Calculated properties

formula, system, theory, remark, result
a Si dangling bond (backed by two C and one N) with added F near the interface of nitrided SiO2 on 4H-SiC(11-20), 0.7 Å into the 4H-SiC from interface 1, HISS, "one site in one model; the site was built around H, so may be tight; a lower structure may be missing; not checked against measurements", "Eb(F) at constant q = 0 (vs. free F atom, Eb > 0 means bound) 6.72 eV; F binding energy Eb (vs. free atom, positive = bound, EF at the 4H-SiC VBM) 5.08 eV; energy gain on capture of a neutral F atom from vacuum (Fermi level at the centre of the 4H-SiC gap, positive if exothermic) 6.72 eV; binding energy relative to an isolated F atom with the Fermi level at the conduction band minimum of 4H-SiC (positive = bound) 6.27 eV"
defect complex of an oxygen vacancy and an added fluorine atom near the a-Al2O3/a-SiO2 heterointerface, 2.1 Å into the amorphous Al2O3 from interface 1, HSE06, one site in one model; not checked against measurements, "Eb(F) at constant q = +1 (vs. free F atom, Eb > 0 means bound) 7.10 eV; Eb(F) at constant q = 0 (vs. free F atom, Eb > 0 means bound) 5.43 eV"
"•N≡Ga3 dangling bond with an added F, near the interface of SiO2 on polar-face GaN", "1.1 Å into the GaN from interface 2, the N face, (000-1), of GaN against SiO2", HSE06, "one site in one model; the site was built around H, so may be tight; a lower structure may be missing; the passivant doesn't stay bonded at the defect; the defect moves or rebonds away from this site; not checked against measurements", "Eb(F) at constant q = -1 (vs. free F atom, Eb > 0 means bound) 1.97 eV; F binding energy relative to the gas-phase atom (positive when bound, EF midway between the VBM and CBM of GaN) 1.76 eV; energy released on binding a free F atom with the Fermi level at the bottom of the GaN conduction band 2.91 eV"
defect complex of an oxygen vacancy and an added fluorine atom near the a-HfO2/a-Al2O3 heterointerface, 0.1 Å into the amorphous Al2O3 from interface 1, HISS, one site in one model; the defect moves or rebonds away from this site; a lower structure may be missing; includes a wider rearrangement of the stack; not checked against measurements, "binding energy of F relative to a free F atom (positive if bound), Fermi level at the VBM of amorphous HfO2 0.84 eV; energy required to remove the F atom to a free atom, with the Fermi level at midgap of amorphous HfO2 4.02 eV"
defect complex of Al_Ga and F near the interface of amorphous HfO2 on amorphous InGaZnO4, 2.9 Å into the amorphous InGaZnO4 from interface 1, HSE06, one site in one model; its depth differs with its charge; not checked against measurements, "Eb(F) at EF = EC of a-InGaZnO4 (vs. free F atom, Eb > 0 means bound) 3.67 eV"
F-decorated O vacancy near the Al2O3 interface on the In-terminated InAs(001) surface, "0.4 Å into the amorphous Al2O3 from interface 1, the upper cation-terminated (001) face of InAs against Al2O3", HSE06, one site in one model; includes a wider rearrangement of the stack; not checked against measurements, "Eb(F) at constant q = +1 (vs. free F atom, Eb > 0 means bound) 6.07 eV"
F-decorated V_O near the interface between the (100) face of orthorhombic Hf0.5Zr0.5O2 and amorphous SiO2, 5.7 Å into the amorphous SiO2 from interface 1, r²SCAN, one site in one model; includes a wider rearrangement of the stack; not checked against measurements, "Eb(F) at constant q = +1 (vs. free F atom, Eb > 0 means bound) 5.60 eV; binding energy (positive if bound) relative to a free F atom (Fermi level at the VBM of orthorhombic Hf0.5Zr0.5O2) 3.07 eV; binding energy (positive if bound) relative to a free F atom (Fermi level at mid-gap of orthorhombic Hf0.5Zr0.5O2) 5.30 eV"
F-decorated V_S near the interface between amorphous SiO2 and monolayer MoS2, 1.5 Å into the monolayer MoS2 from interface 1, r2SCAN+rVV10, one site in one model; a broken-symmetry spin state; not checked against measurements, "Eb(F) at constant q = -1 (vs. free F atom, Eb > 0 means bound) 4.12 eV; E_bind (free F atom reference, >0 = bound), EF = E_CBM of single-layer MoS2 4.12 eV"